Calculated properties

We ran r2SCAN on an O atom (bonded to 2 Ga and 2 Zn; 3.17 Å from the defect) at an O vacancy holding one H (charge -1; as H on metal; the missing O was bonded to 1 In and 3 Ga; nearest metals Ga at 2.0 Å, Ga at 2.2 Å, Ga at 2.5 Å, In at 2.5 Å and In at 2.9 Å) in a-InGaZnO4 (remark: not checked against measurements; a learned potential made the glass; metals trap two of the electrons, and in HSE06 such forms are almost never as stable as charge +1; without the cell's charged background, about 0.2 eV higher per unit of positive charge; with the core hole its sign may differ) and found that its O 1s BE shift (initial state only) vs. mean O BE of the defect-free film is 0.35 eV and its initial-state contribution to the O 1s binding energy shift, referenced to the same atom with no defect present is 0.10 eV.